SiOCH model surface of methylated a-SiO₂ (2.8 Si-CH₃/nm², 1.4 OH/nm²), reaction O-H* + HfCl4 → O-HfCl3* + HCl at a full inhibitor layer of butylphosphonic acid (bound by BuPO3H2 + OH* → PC4H10O3* + H2O; 0.7 per nm²), at a gas pressure of 10 Pa, in a 1.45 nm² simulation cell
functional: transition-state theory on rev-vdW-DF2//r2SCAN+rVV10
remark: not checked against measurements; one patch of a glass that a learned potential made; the slab may have a lower form; with estimated vibrations
log10 of the first-order rate constant for reaction of the adsorbed species, in s⁻¹, at 250 °C: -3.3